r²SCAN gives a neutral Ge-on-Si antisite in GeSi2O6 (C2) (36-atom cell) a mean outward relaxation of the nearest neighbours around the defect of 0.112 Å and a maximum host-atom displacement Δr_max of 0.173 Å.
In experiments on Zr3Si2 (P4/mbm), the formation enthalpy is -385 kJ/mol (298 K). PET-OMat-S (machine-learned potential) gives Zr3Si2 (P4/mbm) a formation enthalpy of -0.89 eV/atom.